When the etch step (*O)SiF3 + H2O(g) → *OH + SiF3(OH)(g) (H2O breaking the last Si-O back bond; once the site has reacted with 2 HF) on amorphous SiO2 with 1.4 free OH per nm² (at the Si that starts bonded to F at 1.56, F at 1.57, F at 1.58 and O at 1.59 Å, whose 1.59 Å bond breaks, 1.45 nm² cell) is calculated with HSE06-D3(BJ)//r²SCAN+rVV10 with a CCSD(T) cluster correction (remark: not checked against measurements; one patch of a glass that a learned potential made; one site of one small amorphous model; the surface is metastable, as it has a lower form), the adsorption energy before reaction (negative if bound) is -0.54 eV, the reaction energy (from the separated reactants to the separated products) is 0.49 eV, the reaction energy (from the separated reactants to the adsorbed products, before desorption) is -0.32 eV and the desorption energy of the gaseous product is 0.80 eV.
When the reaction N-SiH2(SiH3)* + NH3 → N-SiH2(NH2)* + SiH4 (co-reactant's ligand exchange; following N-H* + Si3H8 → N-SiH2(SiH3)* + SiH4; the grafted Si is bonded to one NH of the surface) on (0001) face of β-Si₃N₄ bearing 6.0 NH₂ and 6.0 NH per 100 Å² (lateral cell size 1.50 nm²) is calculated with HSE06-D3(BJ)//r²SCAN+rVV10 with a CCSD(T) cluster correction (remark: not checked against measurements), the adsorption energy before reaction (negative if bound) is -0.33 eV, the reaction energy (from the separated reactants to the separated products) is -0.59 eV, the reaction energy (from the separated reactants to the adsorbed products, before desorption) is -0.82 eV and the desorption energy of the gaseous product is 0.23 eV.